Simulation summary

ferroelectric orthorhombic HfO₂, Ti(Hf)–Hᵢ pair, charge +2, spin 1/2, about C1 symmetry, nucleus: O with 3 Hf at 2.01 to 2.20 Å, 4.97 Å from the atom with the most spin by HSE (remark: the electron may be partly the host's own) → l = 1 component of the spin population in the atom's PAW sphere 0.016 electrons
monoclinic ZrO₂ (space group P2₁/c, No. 14), N(O)–N(O) pair, charge +1, spin 1/2, on the O site with 3 Zr at a mean 2.09 Å and the O site with 3 Zr at a mean 2.09 Å, about C1 symmetry, nucleus: N with 1 N at 1.35 Å and 2 Zr at 2.11 to 2.21 Å, part of the defect and with the most spin by HSE → l = 1 component of the spin population in the atom's PAW sphere 0.376 electrons